| crystal | system | functional | remark | isotropic hyperfine coupling constant a_iso for ¹¹⁵In [MHz] | ¹¹⁵In anisotropic HF coupling A_aniso (A∥ = A_iso + 2A_aniso) [MHz] |
|---|---|---|---|---|---|
| bixbyite In2O3 | vacancy–W complex (VIn–WIn), charge +1, spin 1/2, on the In site with 6 O at a mean 2.18 Å and the In site with 6 O at a mean 2.19 Å, about C1 symmetry, nucleus: In with 6 O at 2.15 to 2.20 Å, 4.51 Å from the atom with the most spin | r²SCAN on HSE06 geometries | this charge is never the stable one; the isotropic part lacks core polarization | -33.3 | 1.43 |